Calculated properties

At the EAM (force field) level, the Zr-Co-Ag compound Zr₂Co₂Ag (space group Immm) (remark: doubtful: it relaxed to a cell whose proportions differ from the given one's by over 8%; without LO-TO splitting) shows a highest phonon wavenumber at q = 0 (without LO–TO splitting) of 301 1/cm.

At the SG4 level, zinc gallium silicide (Zn₄GaSi) (space group Pmmm) shows a density of states N(E) averaged over approximately E_F ± 0.2 eV of 0.314 states/eV per atom.

According to GGA-PBEsol, lanthanum nickel germanide (La₂Ni₃Ge) (space group R3̄m) has an elastic stiffness c33 of 160.5 GPa, an elastic stiffness c44 of 11.53 GPa, a VRH Poisson's ratio of 0.395, a longitudinal wave velocity of the polycrystalline aggregate of 4.100 km/s, a shear sound speed (polycrystalline) of 1.706 km/s and a Debye temperature from elastic constants of 224.1 K.

According to r2SCAN meta-GGA, silver copper aluminum sulfide (AgCuAl₂S₄) (space group I4̄2m) (remark: without LO-TO splitting) has a highest phonon wavenumber at q = 0 (without LO–TO splitting) of 453 1/cm.

According to HSE06 hybrid DFT, the Ag-Au compound Ag₂Au (space group I4/mmm) has a lowest optical phonon frequency at Γ (imaginary shown as negative) of 75.12 1/cm.

According to HSE06 hybrid DFT, calcium molybdenum oxide (CaMo₂O₄) (space group I4₁/amd) (uniaxial [100] strain of +3.6%, laterally clamped) has an average nearest-neighbor distance of 2.144 Å, a min. Mo–1NN distance of 2.117 Å and a maximum first-shell bond length around molybdenum of 2.178 Å.

According to GLLB-SC, rock-salt MgSe has a calculated min. direct gap of 4.623 eV. Measurements on MgSe (zinc blende, F-43m) find a band gap of 4.05 eV (300 K).

According to r2SCAN meta-GGA, lanthanum silver molybdenum oxide (LaAgMo₂O₈) (space group I4̄) (+1.5% (001) biaxial strain) has a volume per atom of 14.1 Å3/atom.

At the HSE06 hybrid DFT level, Ba₂CdB₂O₆ (space group C2/m) (uniaxial [010] strain of +3%, laterally clamped) shows a calculated electronic band gap of 4.95 eV.

According to HSE06 hybrid DFT, silver thallium aluminum selenide (AgTl₄AlSe₈) (space group P4̄2m) has an effective mass of electrons of 0.12 m₀.

At the r2SCAN meta-GGA level, Ga₂AlBP₄ (space group Amm2) (remark: doubtful) shows a static dielectric constant ε_0 of 10.9.

According to HSE06+D3, Zr₃SeS₅ (space group R3) (-1% (0001) biaxial strain) has an a of 6.306 Å, a c lattice constant of 18.29 Å, a mass density of 4.058 g/cc, an average nearest-neighbor distance of 2.560 Å, a min. S–1NN distance of 2.545 Å and a maximum first-shell bond length around sulfur of 2.549 Å.

According to GGA-PBEsol, magnesium yttrium silver silicide (Mg₃Y₃AgSi₂) (space group P6̄2m) has a ΔH_f of -0.59 eV/atom.

At the r2SCAN meta-GGA level, In₂GaBSb₂P₂ (space group Pmm2) shows a volume per atom of 24.4 Å3/atom.

According to MACE-MPA-0 (machine-learned potential), cesium gold arsenide (Cs₂AuAs) (space group Cmcm) (remark: doubtful: it relaxed to a cell whose proportions differ from the given one's by over 8%) has a B_0 of 17 GPa.

According to r2SCAN+SOC, beryllium cadmium zinc sulfide (Be₂CdZn₂S₅) (space group R3m) has an effective mass of electrons of 0.27 m₀.

At the PET-OMAD-S (machine-learned potential) level, potassium indium sulfide (KInS₃) (space group Cmc2₁) shows a ΔH_f of -0.47 eV/atom.

According to r2SCAN meta-GGA, Ca₂AlGeP (space group P2₁/m) has an a of 6.626 Å, a b of 4.221 Å, a c lattice constant of 8.522 Å, a mass density of 2.946 g/cc, an average nearest-neighbor distance of 2.624 Å and a lattice parameter β (conventional cell) of 94.52 degrees.

According to HSE06 hybrid DFT, cerium tin oxide (CeSnO₄) (space group P4/mmm) has an enthalpy of mixing ΔH_mix from the Fm3̄m end members CeO₂ and SnO₂ of 125.9 meV atom⁻¹.

According to optB86b-vdW, Ba2SrRuO6 (space group I4/m) (remark: not the ground state) has a calculated electronic band gap of 0.00 eV.

According to M06-SX, Zn₄P₂IBr (space group I4̄) has a calculated min. direct gap of 2.866 eV.

At the MS1 level, 3R-WS₂ (space group R3m) shows a calculated electronic band gap of 1.35 eV. When it is measured, the optical gap is 2.07 eV (3R).

At the mBEEF level, tungsten titanium molybdenum telluride (WTiMo₂Te₈) (space group Pmm2) (remark: doubtful: it includes the strain energy of another functional's geometry) shows a ΔH_f of -0.29 eV/atom.

At the PET-OMat-S (machine-learned potential) level, the Ca-Pd-Sn compound CaPd₂Sn (space group R3̄m) (+3% axial strain in the [11̄00] direction) shows a volume per atom of 21.7 Å3/atom.

At the WC level, CsAuF5 (space group C2/m) (remark: doubtful: it includes the strain energy of another functional's geometry) shows a ΔH_f of -1.60 eV/atom.

According to PET-MAD-S 1.6 (machine-learned potential), strontium bismuth oxide (SrBi₂O₆) (space group P3̄1m) (remark: without LO-TO splitting) has a highest phonon wavenumber at q = 0 (without LO–TO splitting) of 575 1/cm.

According to PET-MAD-S 1.6 (machine-learned potential), Ag₃AuTeSe (space group R3) (+0.8% (0001) biaxial strain) has an E_strained − E_unstrained of 0.638 meV atom⁻¹ and a ⟨σ_∥⟩ (tension positive) of 0.535 GPa.

At the r2SCAN meta-GGA level, barium lanthanum silver sulfide (BaLaAgS₃) (space group Cmcm) (+1.5% axial strain in the [001] direction) shows a volume per atom of 26.6 Å3/atom.

At the GGA-PBEsol level, lanthanum niobium sulfide (LaNbS₄) (space group I4₁/a) shows a volume per atom of 24.0 Å3/atom.

At the HSE06 hybrid DFT level, Cu3Al2NiO6 (space group C2/m) shows a ΔH_f of -1.79 eV/atom.

According to GGA-PBEsol, Lu₄SnC₂Bi (space group P6̄m2) has a density of states N(E) averaged over approximately E_F ± 0.2 eV of 0.349 states/eV per atom, a shear modulus (VRH average) of 61.25 GPa, an E_Hill of 150.3 GPa, an elastic stiffness c11 of 184.3 GPa, an elastic stiffness c12 of 49.64 GPa and an elastic stiffness c13 of 44.28 GPa.

According to HSE06+D3(BJ), HfZr₂S₂Se₄ (space group P3m1) (at a pressure of 3 GPa) has a volume per atom of 21.6 Å3/atom.